RPBE run on As₃Li₄PZn₄ [P4̄3m] finished: effective mass of electrons = 0.06 m0